Calculated properties

GGA-PBEsol gives monoclinic Ta3VGa4 (space group Cm) (remark: doubtful: the cell and its end members may not have kept one structure) a mixing enthalpy with respect to Cmcm TaGa and Cmcm VGa of 36.20 meV per atom.